Simulation summary

[HSE06] monoclinic In₂CdSiAsP₃ [Cm]: E_f = -0.29 eV atom⁻¹
[LDA] rhombohedral SiBiTe₃ [R3̄]: E_f = -0.15 eV atom⁻¹
[HSE06] defect chalcopyrite Al₂CdSe₄ [I4̄] (remark: doubtful: it includes the strain energy of another functional's geometry): E_f = -0.96 eV atom⁻¹
[r2SCAN+rVV10] rhombohedral CGeSi₃ [R3m]: E_f = 0.35 eV atom⁻¹
[AM05] tetragonal V₃NbSc₄Si₄ [I4̄2m] (remark: doubtful: it includes the strain energy of another functional's geometry): E_f = -0.66 eV atom⁻¹
[HSE06] rhombohedral Cu₂NiLa [R3̄m] (remark: doubtful: it includes the strain energy of another functional's geometry): E_f = -0.10 eV atom⁻¹
[LDA] TlInPbBr2I2 [Cm] (remark: doubtful: it includes the strain energy of another functional's geometry): E_f = -0.85 eV atom⁻¹
[GAM] rhombohedral ordered Ga₀.₂Al₀.₈Sb [R3m]: E_f = 0.27 eV atom⁻¹